First-principles data

| formula | system | theory | remark | result |
|---|---|---|---|---|
| Cl/Si(100)-(2×1) with Cl-Si-Si-Cl dimers | etch step Cl2(g) → Cl (on the site's neighbour Si) + Cl (on the site's own Si), with the surface's Si-Si (the named bond) parted (the first reaction of Cl2 near the Si-Si dimer bond of (*O)(*Si)(*SiCl)SiCl; O inserted in one of its back bonds), periodic slab with a lateral area of 1.18 nm² | transition-state theory on HSE06-D3(BJ)//r2SCAN+rVV10 | r2SCAN+rVV10 missed its lab check on barriers; another bond may react more easily | log10 of the rate of crossing the barrier in s⁻¹ (from the gas at 1 Torr, per free site, 25 °C) -7.7; log10 of the rate of crossing the barrier in s⁻¹ (from the gas at 1 Torr, per free site, 250 °C) -3.3; log10 of the rate of crossing the barrier in s⁻¹ (from the gas at 1 Torr, per free site, 600 °C) -0.9; log10 of the rate constant of crossing the barrier in s⁻¹ (from the adsorbed state, 25 °C) -1.1; log10 of the rate constant of crossing the barrier in s⁻¹ (from the adsorbed state, 250 °C) 4.4 |
| β-Si3N4(0001) with 6.0 NH2 and 6.0 NH per nm² | reaction N-Hf(NH2)2(NEtMe)* + NH3 → N-Hf(NH2)3* + HNEtMe (co-reactant's ligand exchange; following N-H* + Hf(NEtMe)4 → N-Hf(NEtMe)3* + HNEtMe and then N-Hf(NEtMe)3* + NH3 → N-Hf(NH2)(NEtMe)2* + HNEtMe and then N-Hf(NH2)(NEtMe)2* + NH3 → N-Hf(NH2)2(NEtMe)* + HNEtMe; the grafted Hf is bonded to one NH and one NH2 of the surface), 1.50 nm² cell | transition-state theory on RPBE//r2SCAN+rVV10 | r2SCAN+rVV10 missed its lab check on barriers | log10 of the rate of crossing the barrier in s⁻¹ (from the gas at 1 Torr, per free site, 100 °C) -5.1; log10 of the rate of crossing the barrier in s⁻¹ (from the gas at 1 Torr, per free site, 200 °C) -3.5; log10 of the rate of crossing the barrier in s⁻¹ (from the gas at 1 Torr, per free site, 300 °C) -2.5; log10 of the rate of crossing the barrier in s⁻¹ (from the gas at 1 Torr, per free site, 400 °C) -1.7 |
| Cl-passivated Ge(001)-(2×1) | reaction P(SiH3)3(g) + Cl* → P(SiH3)2* + SiH3Cl(g) (exchange with a surface group; the two bonds swap partners) at a surface Ge atom, 2.56 nm² slab cell | transition-state theory on ωB97M-V//r2SCAN+rVV10 with a CCSD(T) cluster correction | not checked against measurements | log10 of the rate of crossing the barrier in s⁻¹ (from the gas at 1 Torr, per free site, 300 °C) -3.2; log10 of the rate of crossing the barrier in s⁻¹ (from the gas at 1 Torr, per free site, 400 °C) -2.9; log10 of the rate of crossing the barrier in s⁻¹ (from the gas at 1 Torr, per free site, 500 °C) -2.7; log10 of the rate constant of crossing the barrier in s⁻¹ (from the adsorbed state, 300 °C) 5.6; log10 of the rate constant of crossing the barrier in s⁻¹ (from the adsorbed state, 400 °C) 6.4; log10 of the rate constant of crossing the barrier in s⁻¹ (from the adsorbed state, 500 °C) 7.0 |
| Cl-passivated Si(001)-(2×1) | reaction PH3(g) + Cl* → PH2* + HCl(g) (exchange with a surface group; the two bonds swap partners) at a surface Ge atom next to Si, 2.36 nm² slab cell | transition-state theory on RPBE//r2SCAN+rVV10 | not checked against measurements | log10 of the rate of crossing the barrier in s⁻¹ (from the gas at 1 Torr, per free site, 400 °C) -9.1; log10 of the rate of crossing the barrier in s⁻¹ (from the gas at 1 Torr, per free site, 600 °C) -6.4; log10 of the rate of crossing the barrier in s⁻¹ (from the gas at 1 Torr, per free site, 800 °C) -4.7; log10 of the rate of crossing the barrier in s⁻¹ (from the gas at 1 Torr, per free site, 1000 °C) -3.5 |